Computed values

| compound | symmetry | system | functional | remark | result |
|---|---|---|---|---|---|
| Ta2AuAl | - | thin (110)-oriented layer, roughly 8 angstroms thick | SG4 | - | E_vac − EF 4.48 eV |
| Th3P4-type Th3Sb4 | - | S incorporated on the Sb sublattice, 1/16 substitution | PET-OMat-S (machine-learned potential) | - | energy of substitution -1.26 eV |
| tetragonal WCoNi2 | I4/mmm, no. 139 | (1 0 0) surface, 7.0-Å-thick slab | LDA | - | E_vac − EF 5.16 eV |
| tetragonal Pd2AuCu9 | P4/mmm, no. 123 | Pt incorporated on the Cu sublattice (site 2 of 4), 1/36 substitution | r2SCAN | - | length of lattice vector a 3.695 Å; length of lattice vector c 11.15 Å; average nearest-neighbor distance at the 12-coordinate dopant site 2.646 Å; atomic volume change ΔΩ/Ω0 0.746 % |
| tetragonal ScTi2Co3 | P4/mmm, no. 123 | (1 0 1) surface, 11.3-Å-thick slab | r2SCAN | doubtful | E_vac − EF 3.54 eV |
| hexagonal BaCrS3 | P63/mmc, no. 194 | - | r2SCAN | - | D(E) averaged from about 0.4 eV below to about 0.4 eV above EF 0.662 states/eV per atom; spin polarization near the Fermi level 63.82 %; largest on-site spin moment 2.225 μ_B |
| tetragonal MgHg2Zn2Te5 | I-4m2, no. 119 | (1 0 0) surface, 6.7-Å-thick slab | PBEsol | - | electron affinity (EA) 4.01 eV |
| Li2Ga2SeS3 | C2 | - | PBEsol | - | average volume per atom 20.8 Å³ per atom |